hexagonal Zr4AuSnC2 in P-6m2, no. 187, neutral interstitial hydrogen atom (H_i), 32-atom host supercell, chemical potentials taken from the elemental phases
functional: r2SCAN+SOC
remark: doubtful: it includes the strain energy of another functional's geometry
defect formation enthalpy ΔHf: 0.29 eV

cubic MgPtPdAl in F-43m, no. 216, (110) surface, film thickness 17.4 Å
functional: mBEEF
remark: doubtful: it includes the strain energy of another functional's geometry
E_surf: 1.29 J m-2

tetragonal ZrMnGe2 in P4/nmm, no. 129
functional: PBEsol+DMFT
maximum long-time d-shell magnetic moment in the paramagnetic phase: 2.489 Bohr magnetons
maximum equal-time d-shell moment: 2.987 Bohr magnetons

cubic VMo3 in Fm-3m, no. 225
functional: TM
density of states within about 0.4 eV of the Fermi energy: 0.545 states/eV per atom

CsScCdCl6 in P312, neutral Cd-on-Cl antisite, 27-atom cell, from the pure elements
functional: r2SCAN+D3(BJ)
defect formation enthalpy ΔHf: 4.64 eV

Ca2HgBr6 in C2/m, neutral Ca vacancy, 27-atom cell, from the pure elements
functional: r2SCAN+D3(BJ)
defect formation enthalpy ΔHf: 8.70 eV

gamma′-TiCo3
functional: PBEsol+DMFT
maximum long-time d-shell magnetic moment in the paramagnetic phase: 0.367 Bohr magnetons
maximum equal-time d-shell moment: 1.615 Bohr magnetons

triclinic Zr3Pd4Sb4 in P1, no. 1, neutral zirconium vacancy (VZr) (8-fold site), 33-atom host supercell, chemical potentials taken from the elemental phases
functional: PET-OMat-S (machine-learned potential)
defect formation enthalpy ΔHf: 1.94 eV